1. zinc-blende InP (F-43m), Sb on In's site: r²SCAN+rVV10 closest antimony–phosphorus distance, charge state +1 2.59 Å, displacement of Sb from the lattice site in charge state +1 0.09 Å, closest antimony–phosphorus distance, charge state 0 2.62 Å, displacement of Sb from the lattice site in charge state 0 0.45 Å